Calculated properties

ordered Hf₀.₆Ti₀.₄Se₁.₈Te₀.₂ (P3m1, #156), -1.5% uniaxial strain parallel to [112̄0]; HSE06+D3(BJ) (remark: doubtful: the average over energy may be far from the value at the Fermi level itself, and can even change the other way); N(E) within ~0.4 eV of E_F 0.155 states/eV per atom
SrNiIn (Pnma, #62), lattice fixed to that of SrPtIn; r2SCAN+rVV10; N(E) within ~0.4 eV of E_F 0.665 states/eV per atom
AuZnAs (P4̄3m, #215); AM05 (remark: doubtful); N(E) within ~0.4 eV of E_F 0.430 states/eV per atom
ordered Sr₃Al₀.₅Ga₀.₅O (I4/mmm, #139); HSE; N(E) within ~0.4 eV of E_F 0.592 states/eV per atom
V₃Cr₄ (R3̄, #148), under 5 GPa pressure; BEEF-vdW; N(E) within ~0.4 eV of E_F 0.903 states/eV per atom
Ni₂GaS₃ (Cc, #9); WC; N(E) within ~0.4 eV of E_F 0.790 states/eV per atom
Fe₉Al₂Pt (P3̄m1, #164), lattice fixed to that of Fe₉Al₂In; GGA-PBEsol; N(E) within ~0.4 eV of E_F 0.989 states/eV per atom; spin polarization around the Fermi energy -21.81 %; G_Hill 52.58 GPa; VRH-averaged elastic modulus E 142.1 GPa; single-crystal elastic constant C11 285.6 GPa; single-crystal elastic constant C12 117.2 GPa
MnZn12 (Im-3); GGA-PBEsol; N(E) within ~0.4 eV of E_F 0.407 states/eV per atom; spin polarization around the Fermi energy -9.31 %; maximum local spin moment 2.324 μB
TiSn₃SSe₇ (Pm, #6); DFT-LDA; N(E) within ~0.4 eV of E_F 0.337 states/eV per atom
ordered Pt₅Al₀.₅Ga₀.₅As (I4/mmm, #139); r²SCAN; N(E) within ~0.4 eV of E_F 0.207 states/eV per atom
Co2Pt2Ni3Al7 (P4/mmm), -1% biaxial strain in the (001) plane; HSE; N(E) within ~0.4 eV of E_F 0.263 states/eV per atom; energy difference ΔE with respect to the unstrained lattice 1.443 meV/atom; ⟨σ_∥⟩ (tension positive) -2.278 GPa
Mn₂Pt₃Pd₃ (P1, #1), lattice fixed to that of Mn₂Pt₃Ni₃; MS-PBEl; N(E) within ~0.4 eV of E_F 0.727 states/eV per atom; maximum local spin moment 3.478 μB
NbWSe₅ (P2₁/m, #11); DFT-LDA; N(E) within ~0.4 eV of E_F 0.215 states/eV per atom
Sc₄CoNi₃Ga₈ (Cm, #8); SG4; N(E) within ~0.4 eV of E_F 0.515 states/eV per atom
Ge₅Si₈C (R3m, #160), ε_biax = -3% in the (0001) plane; DFT-LDA; N(E) within ~0.4 eV of E_F 0.103 states/eV per atom
Pt4SeS5Te2 (P1); optB86b-vdW; N(E) within ~0.4 eV of E_F 0.252 states/eV per atom